| crystal | symmetry | system | method | result |
|---|---|---|---|---|
| Zr₁₁Al₇ intermetallic | P-31m, no. 162 | spin-orbit: if heavy | r²SCAN with the coupling to phonons | r2SCAN electronic specific heat coefficient γ, including any spin-orbit correction 58.05 mJ/(mol K²) |
| Ti₃Nb₂C₃N₂ | R3m, no. 160 | - | r²SCAN with the coupling to phonons | r2SCAN electronic specific heat coefficient γ, including any spin-orbit correction 3.54 mJ/(mol K²) |
| barium zinc germanide BaZnGe₃ | I4mm, no. 107 | - | r²SCAN with the coupling to phonons | r2SCAN electronic specific heat coefficient γ, including any spin-orbit correction 5.56 mJ/(mol K²) |
| lithium copper silicide Li₂CuSi | F-43m, no. 216 | spin-orbit: if heavy | r²SCAN with the coupling to phonons | r2SCAN electronic specific heat coefficient γ, including any spin-orbit correction 3.11 mJ/(mol K²) |
| Zr4MoTc7 | P-3m1 | spin-orbit: if heavy | r²SCAN with the coupling to phonons | r2SCAN electronic specific heat coefficient γ, including any spin-orbit correction 61.77 mJ/(mol K²) |
| Hf3BN2 | Immm | - | Eliashberg theory (on r²SCAN's linear response, with PBEsol's spin-orbit correction) | r2SCAN electronic specific heat coefficient γ, including any spin-orbit correction 4.26 mJ/(mol K²); r2SCAN superconducting critical temperature from the anisotropic Eliashberg equations with any spin–orbit coupling (SOC) correction applied 0.9 K; λ 0.43; isotropic Eliashberg Tc 0.8 K; clean-limit London penetration depth (r2SCAN, with any spin-orbit correction) 45 nm; clean-limit coherence length (r2SCAN, with any SOC correction) 897 nm |
| Zr₂MoTc₃ intermetallic | P6₃/mmc, no. 194 | spin-orbit: if heavy | r²SCAN with the coupling to phonons | r2SCAN electronic specific heat coefficient γ, including any spin-orbit correction 40.29 mJ/(mol K²) |
| Sc2Mo2C3 | C2/m | spin-orbit: if heavy | r²SCAN with the coupling to phonons | r2SCAN electronic specific heat coefficient γ, including any spin-orbit correction 6.23 mJ/(mol K²) |